Calculated properties

TaMoS$_{2}$Se$_{2}$ in P3m1; AM05 (remark: doubtful); N(E) within ~0.4 eV of E$_{F}$: 0.344 states/eV per atom
RuO$_{2}$ in Pa$\bar{3}$; DFT (PBEsol); N(E) within ~0.4 eV of E$_{F}$: 0.541 states/eV per atom; VRH shear modulus G: 162.2 GPa; VRH Young's modulus: 415.2 GPa; C$_{11}$: 505.2 GPa; C$_{12}$: 218.1 GPa; C$_{44}$: 176.1 GPa; vs experiment: C44 144 GPa (cubic Pa-3, Brillouin scattering)